intermetallic RuNi2Cu2Al5(110) (P4/mmm, tetragonal), 6.3 Å slab / HSE06 / electron work function 4.7 eV
intermetallic Sr2NiCu(10-10) (P6_3/mmc, hexagonal), 3.6 Å slab / r2SCAN+rVV10 / mean density of states in a window of roughly ±0.2 eV centred on EF 0.644 states/eV per atom
ordered Na0.5Li0.5BaNb2O6 (I4/mmm, tetragonal) / SevenNet-l3i5 (machine-learned potential) (remark: doubtful: the cell and its end members may not have kept one structure) / ΔE_mix vs. P4/mmm NaBaNb2O6 and P4/mmm LiBaNb2O6 -0.549 meV/atom
intermetallic RuRh(10-10) (P-3m1, trigonal), 9.3 Å slab / HISS / mean density of states in a window of roughly ±0.2 eV centred on EF 0.729 states/eV per atom
TiAuZn2 (F-43m), (110) surface, 11.0 Å film / HSE06 / electron work function 4.4 eV
intermetallic Mg4Ag3(100) (I4/mmm, tetragonal), 5.0 Å slab / r2SCAN (remark: doubtful) / mean density of states in a window of roughly ±0.2 eV centred on EF 0.357 states/eV per atom
intermetallic LaZrPd2(110) (P4/mmm, tetragonal), 7.1 Å slab / PBEsol / electron work function 3.1 eV
platinum sesquisulfide (C2/m, monoclinic), Se_S center (site 3 of 3), site fraction 1/18 / optB88-vdW (remark: doubtful: it includes the strain energy of another functional's geometry) / energy of substitution 0.4 eV